Computed values

Within r2SCAN meta-GGA, Hf3CoGe2 (space group Pnma, orthorhombic) is found to have a N(E) within ~0.4 eV of EF of 0.571 states/eV per atom.
LaZnAl (space group Imm2, orthorhombic) was studied in DFT (PBEsol), where its atomic volume equals 22.2 Å³ per atom.
Tantalum-site indium (InTa) in gamma-Ba4Ta2O9 (space group P63/m, hexagonal) (1/4 substitution) was studied in DFT (PBEsol), where its total magnetization of the cell equals 2 μ_B and its largest on-site spin moment equals 0.435 μ_B.
Within r2SCAN meta-GGA, the (111) surface of YbIn3 (space group Pm-3m) (5.3 Å film) (remark: doubtful) is found to have a N(E) within ~0.2 eV of EF of 0.732 states/eV per atom.
Within DFT-LDA, the (001) facet of Bi5Se8 (space group F-43m, cubic) (d_slab = 11.9 Å) is found to have a WF of 5.39 eV.
Sodium-site lead (PbNa) in NaMgLaWO6 (space group C2/m, monoclinic) (1/4 substitution) was studied in DFT (PBEsol) (remark: doubtful: the moment doesn't fit the electron count, so bands are partly filled on this k-mesh), where its total magnetization of the cell equals 0.777 μ_B and its largest on-site spin moment equals 0.097 μ_B.
Sr2AuSb (space group Fm-3m, cubic) was studied in r2SCAN meta-GGA, where its atomic volume equals 30.6 Å³ per atom.
Within PBEsol+SOC, a (0001)-oriented slab of Li2NiO2 (roughly 10 Å in thickness, outermost Li sites occupied by Ag) is found to have a largest on-site spin moment of 1.225 μ_B and a maximum on-site orbital magnetic moment (absolute value) of 0.100 μ_B.